Calculated properties

According to binary-encounter-Bethe (BEB) theory on G0W0 levels//ωB97X-D3(BJ), gaseous SbMe2Ph (name: dimethyl(phenyl)antimony) (remark: not checked against measurements) has a total electron impact ionisation cross-section at 70 eV of 25.8 Å², a total electron impact ionisation cross-section at 100 eV of 24.6 Å², a total electron impact ionisation cross-section at 200 eV of 18.9 Å², a total electron impact ionisation cross-section at 500 eV of 10.8 Å² and a total electron impact ionisation cross-section at 1000 eV of 6.49 Å². According to binary-encounter-Bethe (BEB) theory on G0W0 levels//ωB97X-D3(BJ), gaseous Ti(C5Me5)H3 (name: trihydrido(pentamethylcyclopentadienyl)titanium) (remark: not checked against measurements) has a total electron impact ionisation cross-section at 70 eV of 31.8 Å², a total electron impact ionisation cross-section at 100 eV of 30.7 Å², a total electron impact ionisation cross-section at 200 eV of 24.1 Å², a total electron impact ionisation cross-section at 500 eV of 14.0 Å² and a total electron impact ionisation cross-section at 1000 eV of 8.48 Å². According to binary-encounter-Bethe (BEB) theory on G0W0 levels//ωB97X-D3(BJ), gaseous AlH2(iPr) (name: dihydrido(isopropyl)aluminium) (remark: not checked against measurements) has a total electron impact ionisation cross-section at 70 eV of 13.2 Å², a total electron impact ionisation cross-section at 100 eV of 12.5 Å², a total electron impact ionisation cross-section at 200 eV of 9.54 Å², a total electron impact ionisation cross-section at 500 eV of 5.42 Å² and a total electron impact ionisation cross-section at 1000 eV of 3.24 Å².